* isolated system of one neutral oxygen atom and one neutral copper atom, lowest-lying state found, measured from the free-atom dissociation limit: scalar-relativistic CCSD(T) (remark: not checked against measurements; less sure, as one determinant describes the pair poorly) energy relative to the separated atoms at R = 1.5 Å -1.505 eV
* isolated system of one neutral argon atom and one neutral rhenium atom, lowest-lying state found, measured from the free-atom dissociation limit: scalar-relativistic ωB97M-V (remark: not checked against measurements; lacks spin-orbit coupling, which matters here) energy relative to the separated atoms at R = 1.6 Å 13.33 eV, energy relative to the separated atoms at R = 1.8 Å 6.660 eV, energy relative to the separated atoms at R = 2 Å 3.505 eV, energy relative to the separated atoms at R = 2.2 Å 1.957 eV, energy relative to the separated atoms at R = 2.4 Å 1.157 eV, energy relative to the separated atoms at R = 2.6 Å 0.695 eV
* isolated system of one neutral neon atom and one neutral cesium atom, lowest-lying state found, measured from the free-atom dissociation limit: scalar-relativistic r²SCAN (remark: not checked against measurements) energy relative to the separated atoms at R = 2 Å 2.796 eV, energy relative to the separated atoms at R = 2.2 Å 1.340 eV, energy relative to the separated atoms at R = 2.4 Å 0.627 eV, energy relative to the separated atoms at R = 2.6 Å 0.291 eV, energy relative to the separated atoms at R = 2.8 Å 0.137 eV, energy relative to the separated atoms at R = 3 Å 0.068 eV
* an isolated pair of neutral Cd atoms, lowest electronic state found, relative to the separate atoms: scalar-relativistic Hartree-Fock (remark: not checked against measurements) energy relative to the separated atoms at R = 1.4 Å 52.15 eV, energy relative to the separated atoms at R = 1.5 Å 34.68 eV, energy relative to the separated atoms at R = 1.6 Å 23.36 eV, energy relative to the separated atoms at R = 1.8 Å 11.16 eV, energy relative to the separated atoms at R = 2 Å 5.648 eV, energy relative to the separated atoms at R = 2.2 Å 2.972 eV
* isolated system of one neutral boron atom and one neutral bismuth atom, lowest-lying state found, measured from the free-atom dissociation limit: scalar-relativistic LDA (remark: not checked against measurements; lacks spin-orbit coupling, which matters here) energy relative to the separated atoms at R = 1.4 Å 6.806 eV, energy relative to the separated atoms at R = 1.5 Å 2.801 eV, energy relative to the separated atoms at R = 1.6 Å 0.212 eV, energy relative to the separated atoms at R = 1.8 Å -2.295 eV, energy relative to the separated atoms at R = 2 Å -3.121 eV
* pair of neutral Pd atoms in vacuum, lowest-lying state found, measured from the free-atom dissociation limit: scalar-relativistic r²SCAN (remark: not checked against measurements) energy relative to the separated atoms at R = 2.4 Å -1.502 eV
* isolated system of one neutral boron atom and one neutral palladium atom, lowest-lying state found, measured from the free-atom dissociation limit: scalar-relativistic Hartree-Fock (remark: not checked against measurements) energy relative to the separated atoms at R = 0.9 Å 52.51 eV, energy relative to the separated atoms at R = 1 Å 29.26 eV, energy relative to the separated atoms at R = 1.1 Å 15.98 eV, energy relative to the separated atoms at R = 1.2 Å 8.301 eV, energy relative to the separated atoms at R = 1.3 Å 3.841 eV, energy relative to the separated atoms at R = 1.4 Å 1.281 eV
* isolated system of one neutral rubidium atom and one neutral rhodium atom, lowest-lying state found, measured from the free-atom dissociation limit: scalar-relativistic Hartree-Fock (remark: not checked against measurements) energy relative to the separated atoms at R = 0.3 Å 10095.9 eV, energy relative to the separated atoms at R = 0.35 Å 6816.3 eV, energy relative to the separated atoms at R = 0.4 Å 4849.8 eV, energy relative to the separated atoms at R = 0.45 Å 3422.4 eV, energy relative to the separated atoms at R = 0.5 Å 2449.6 eV, energy relative to the separated atoms at R = 0.6 Å 1365.7 eV
* an isolated pair of neutral Ru and Re atoms, lowest electronic state found, relative to the separate atoms: scalar-relativistic PBE0 (remark: not checked against measurements) energy relative to the separated atoms at R = 0.8 Å 652.0 eV, energy relative to the separated atoms at R = 0.9 Å 382.2 eV, energy relative to the separated atoms at R = 1 Å 226.7 eV
* isolated system of one neutral hydrogen atom and one neutral aluminum atom, lowest-lying state found, measured from the free-atom dissociation limit: scalar-relativistic MP2 (remark: not checked against measurements) energy relative to the separated atoms at R = 1.2 Å -1.009 eV, energy relative to the separated atoms at R = 1.3 Å -1.996 eV
* isolated system of one neutral indium atom and one neutral tantalum atom, lowest-lying state found, measured from the free-atom dissociation limit: scalar-relativistic MP2 (remark: not checked against measurements; lacks spin-orbit coupling, which matters here) energy relative to the separated atoms at R = 1.8 Å 8.726 eV, energy relative to the separated atoms at R = 2 Å 2.716 eV, energy relative to the separated atoms at R = 2.2 Å 0.106 eV, energy relative to the separated atoms at R = 2.4 Å -0.805 eV, energy relative to the separated atoms at R = 2.6 Å -1.292 eV
* isolated system of one neutral hydrogen atom and one neutral lanthanum atom, lowest-lying state found, measured from the free-atom dissociation limit: scalar-relativistic LDA (remark: not checked against measurements) energy relative to the separated atoms at R = 0.05 Å 10546.0 eV, energy relative to the separated atoms at R = 0.07 Å 6576.3 eV, energy relative to the separated atoms at R = 0.1 Å 3813.8 eV, energy relative to the separated atoms at R = 0.125 Å 2648.3 eV, energy relative to the separated atoms at R = 0.15 Å 1944.8 eV, energy relative to the separated atoms at R = 0.2 Å 1162.4 eV
* an isolated pair of neutral N and Cu atoms, lowest electronic state found, relative to the separate atoms: scalar-relativistic Hartree-Fock (remark: not checked against measurements) energy relative to the separated atoms at R = 0.9 Å 43.06 eV, energy relative to the separated atoms at R = 1 Å 27.06 eV, energy relative to the separated atoms at R = 1.1 Å 17.25 eV, energy relative to the separated atoms at R = 1.2 Å 10.95 eV, energy relative to the separated atoms at R = 1.3 Å 6.788 eV, energy relative to the separated atoms at R = 1.4 Å 4.149 eV
* isolated system of one neutral manganese atom and one neutral rhenium atom, lowest-lying state found, measured from the free-atom dissociation limit: scalar-relativistic r²SCAN (remark: not checked against measurements) energy relative to the separated atoms at R = 0.3 Å 10309.0 eV, energy relative to the separated atoms at R = 0.35 Å 6846.0 eV, energy relative to the separated atoms at R = 0.4 Å 4638.6 eV, energy relative to the separated atoms at R = 0.45 Å 3230.0 eV, energy relative to the separated atoms at R = 0.5 Å 2312.7 eV, energy relative to the separated atoms at R = 0.6 Å 1250.4 eV
* isolated system of one neutral nitrogen atom and one neutral sodium atom, lowest-lying state found, measured from the free-atom dissociation limit: scalar-relativistic PBE0 (remark: not checked against measurements) energy relative to the separated atoms at R = 0.07 Å 10036.9 eV, energy relative to the separated atoms at R = 0.1 Å 5970.3 eV, energy relative to the separated atoms at R = 0.125 Å 4187.6 eV, energy relative to the separated atoms at R = 0.15 Å 3081.0 eV, energy relative to the separated atoms at R = 0.2 Å 1859.2 eV, energy relative to the separated atoms at R = 0.25 Å 1228.5 eV
* an isolated pair of neutral H and Xe atoms, lowest electronic state found, relative to the separate atoms: scalar-relativistic MP2 (remark: not checked against measurements) energy relative to the separated atoms at R = 0.05 Å 10035.7 eV, energy relative to the separated atoms at R = 0.07 Å 6263.0 eV, energy relative to the separated atoms at R = 0.1 Å 3635.0 eV, energy relative to the separated atoms at R = 0.125 Å 2519.6 eV, energy relative to the separated atoms at R = 0.15 Å 1846.8 eV, energy relative to the separated atoms at R = 0.2 Å 1109.5 eV